r2SCAN+D3(BJ)-ATM+SOC gives a (010)-oriented surface of Ta2NbAsP2 [Amm2, orthorhombic] (10.0 Å film) (remark: doubtful: it includes the strain energy of another functional's geometry) a surface energy of 2.90 J/m².

GGA-PBEsol predicts that a (001)-oriented surface of Rh2In9 [P2_1/c, monoclinic] (9.7 Å film) has a surface energy of 0.92 J/m².

SevenNet-0 (machine-learned potential) predicts that the (100) surface of ZrPd6Au2 [C2/m] (16.8 Å film) has a surface energy of 1.24 J/m².

SG4 predicts that the (110) surface of Y3PdZn2 [P4/mmm] (5.0 Å film) (remark: doubtful: it includes the strain energy of another functional's geometry) has a surface energy of 1.25 J/m².

r²SCAN gives the (100) surface of Rh2AgGa2 [P4/mbm] (10.6 Å film) a surface energy of 1.77 J/m².

BLYP gives a (100)-oriented surface of InAu3Sn [Pmmn, orthorhombic] (3.7 Å film) (remark: doubtful: it includes the strain energy of another functional's geometry) a surface energy of 0.29 J/m².

r²SCAN gives the (11-20) surface of FeCoPt [P-6m2] (6.1 Å film) a surface energy of 2.01 J/m².

HSE gives a (110)-oriented surface of defect wurtzite HC2N3 (7.7 Å film) a surface energy of 0.36 J/m².

GGA-PBEsol predicts that a (110)-oriented surface of tin disulfide [I-42d, tetragonal] (6.1 Å film) has a surface energy of 0.29 J/m².

HSE predicts that a (010)-oriented surface of Na3Sr2CaSb2Bi [Amm2, orthorhombic] (20.9 Å film) (remark: doubtful: it includes the strain energy of another functional's geometry) has a surface energy of 0.64 J/m².

r²SCAN gives the (010) surface of ZnSnO3 [Pnc2] (11.7 Å film) a surface energy of 1.33 J/m².

GGA-PBEsol predicts that a (010)-oriented surface of Pb2HgO2Cl2 [C2/m, monoclinic] (5.8 Å film) has a surface energy of 0.37 J/m².

r²SCAN gives the (100) surface of marcasite-type NiSe2 [Pnnm] (7.3 Å film) a surface energy of 0.77 J/m².

LDA predicts that the (100) surface of TlInSe [C2/m] (21.6 Å film) (remark: doubtful: it includes the strain energy of another functional's geometry) has a surface energy of 0.35 J/m².

GGA-PBEsol predicts that a (110)-oriented surface of TiAgAl2 [P4mm, tetragonal] (10.5 Å film) has a surface energy of 1.38 J/m².

GGA-PBEsol predicts that the (110) surface of MnFe3 [P4/mmm] (5.9 Å film) (remark: doubtful: the cells may be in different spin or electronic states, so their differences needn't come from the stated change) has a surface energy of 2.84 J/m².

LDA gives a (001)-oriented surface of CrRh2Te4 [C2/m, monoclinic] (17.8 Å film) (remark: doubtful: it includes the strain energy of another functional's geometry) a surface energy of 1.21 J/m².

HISS gives a (001)-oriented surface of AuSn2 [C2/c, monoclinic] (10.7 Å film) (remark: doubtful: it includes the strain energy of another functional's geometry) a surface energy of 0.55 J/m².

vdW-DF-C09 predicts that a (010)-oriented surface of Ni4InSb [Cmcm, orthorhombic] (8.7 Å film) (remark: doubtful: it includes the strain energy of another functional's geometry) has a surface energy of 1.71 J/m².

PET-OMAD-S (machine-learned potential) predicts that the (110) surface of Ti2MoAu [Fm-3m] (6.7 Å film) has a surface energy of 2.08 J/m².

r²SCAN gives a (110)-oriented surface of MnFeAs [F-43m, cubic] (7.7 Å film) (remark: doubtful) a surface energy of 1.30 J/m².

optB88-vdW predicts that a (100)-oriented surface of Ir5Co4 [I4/mmm, tetragonal] (7.8 Å film) (remark: not the ground state; doubtful: it includes the strain energy of another functional's geometry) has a surface energy of 3.21 J/m².

GGA-PBEsol predicts that a (100)-oriented surface of BaAg2Bi2 [P4/nmm, tetragonal] (4.9 Å film) has a surface energy of 0.57 J/m².

SevenNet-0+D3(BJ) (machine-learned potential) gives a (001)-oriented surface of YBiO4 [P2/c, monoclinic] (10.9 Å film) a surface energy of 1.25 J/m².

r²SCAN gives the (010) surface of Ag2Zn2TeO6 [C2/m] (4.6 Å film) a surface energy of 0.71 J/m².

BLYP gives a (110)-oriented surface of CaLa4Ag5 [P4/mmm, tetragonal] (10.5 Å film) (remark: doubtful: it includes the strain energy of another functional's geometry) a surface energy of 0.64 J/m².

GGA-PBEsol predicts that a (110)-oriented surface of K3Sb2 [C2/c, monoclinic] (19.3 Å film) has a surface energy of 0.18 J/m².

MACE-MPA-0 (machine-learned potential) gives a (001)-oriented surface of RhBi2 [P2_1/c, monoclinic] (12.3 Å film) (remark: doubtful) a surface energy of 0.56 J/m².

vdW-DF2 gives a (001)-oriented surface of MnP-type nickel monosilicide (8.3 Å film) a surface energy of 1.34 J/m².

PET-MAD-S 1.6 (machine-learned potential) gives a (110)-oriented surface of Fr2Te3 [Cmc2_1, orthorhombic] (20.8 Å film) a surface energy of 0.20 J/m².

HSE gives the (010) surface of alpha-PbO2 [Pbcn] (11.9 Å film) (remark: doubtful: it includes the strain energy of another functional's geometry) a surface energy of 0.94 J/m².

LDA gives the (100) surface of Ni7GaAs2 [I4/mmm] (3.6 Å film) (remark: doubtful: it includes the strain energy of another functional's geometry) a surface energy of 1.96 J/m².